{"compound": "tetragonal CaNiGa", "space_group": "P4/nmm", "method": "DFT-r2SCAN", "reflectance at 450 nm [%]": 48, "reflectance at 550 nm [%]": 49, "reflectance at 633 nm [%]": 54, "reflectance at 650 nm [%]": 56}